First-principles data

crystal; symmetry; case; method; magnetic moment [μB per atom]
LiYMnO4; #62; -; DFT-r2SCAN; 0.43
Fe2BSb; #4; +2.25% biaxial strain in the (001) plane; RPBE; 0.92
Fe2PtPd; Pmm2; -; PW91; 1.59
Co3Cu2; #12; -; AM05; 0.94
rock salt thulium antimonide; -; -; DFT-PBE; 0.76
rhodochrosite (manganese(II) carbonate); #167; spins ferromagnetic; DFT-PBE; 1.00
Au2MnSn; Fm-3m; -; DFT-PBEsol; 1.04
ScMn3B4O12; #155; -; DFT-r2SCAN; 0.60